Computed values

compound & space group & system & functional & remark & net magnetization [μ_B/atom] \\
\hline
TiVO3 & Pm-3m & - & SCAN & not the ground state & 0.60 \\
tetragonal PdFeCl$_4$ & I$\bar{4}$ & ↑↑↓↓ spin order & rMS-RPBEl & - & 0.00 \\
tetragonal FeTi$_2$Ga$_2$ & P4/mbm & +3% (001) biaxial strain, out-of-plane dimension fixed & r2SCAN meta-GGA & doubtful & 0.25 \\
tetragonal Co$_2$Pt$_2$PdNi & P4mm & -0.75% (001) biaxial strain & AM05 & - & 0.91 \\
tetragonal MnPd & P4/mmm & P = 3 GPa & rVV10 & not the ground state & 2.18 \\
La2FePdGe4 & Amm2 & spins ferromagnetic & DFT (PBEsol) & - & 0.11 \\
CeTeF & P4/nmm & - & vdW-DF2 & - & 0.33 \\
triclinic Co$_9$AgCu$_2$ & P$\bar{1}$ & -0.5% (001) biaxial strain & r2SCAN meta-GGA & - & 1.40 \\
SmNi2Sb2 (samarium nickel antimonide) & I4/mmm & - & DFT-LDA & not the ground state & 1.16 \\
tetragonal Zr$_2$TaMn$_3$ & P4/mmm & - & WC & doubtful & 0.13 \\
tetragonal CoNi$_2$Cd & P4/mmm & - & PBEsol+SOC & - & 0.66 \\
monoclinic Ca2CoZnO6 & C2/m & lattice fixed to that of Ca2IrZnO6 & DFT-LDA & - & 0.30 \\
tetragonal Ca$_2$MnMoO$_6$ & I4/m & - & HSE06 hybrid DFT & doubtful & 0.13 \\
tetragonal Co$_2$CuAl & P4/mmm & - & HSE06 hybrid DFT & doubtful: it relaxed to a cell whose proportions differ from the given one's by over 8% & 0.85 \\
tetragonal BaLaMn$_2$S$_5$ & P4/mmm & -0.75% (001) biaxial strain & OFR2 & - & 0.98 \\
monoclinic IrNi$_5$ & C2/m & ε = +1.6% along [001], all other strain components zero & r2SCAN meta-GGA & - & 0.78 \\